{"compound": "Si vacancy near the interface of a SiO2 layer on 4H-SiC(11-20)", "system": "in 4H-SiC at 0.7 Å from interface 2, a (3C, 1O)-coordinated site", "method": "HISS", "remark": "one site in one model; the defect moves or rebonds away from this site; includes a wider rearrangement of the stack; not converged with the cell's size; the same calculation in HSE06 missed its lab check", "thermodynamic charge-state transition energy (+2/+1) measured from the valence band top of 4H-SiC [eV]": 1.39}